Calculated properties

* Si0.5Ge0.5(100)-(2×1):H, one H per dimer atom, with an added O areal density of 3.3 nm⁻², recoil ejection of SiH from the surface, kick away from the surface along its normal, on SiH as a whole, 1 Si-Ge and 2 Si-O anchoring bonds, Si 1.36 Å below the topmost atom, 1.22 nm² cell, 0 K: r2SCAN (remark: Bader's method divides the host's own bonds unreliably) net atomic charge from Bader analysis of the Si atom about to be kicked 2.39 e, average Bader charge on the bonded Ge neighbours prior to recoil 0.06 e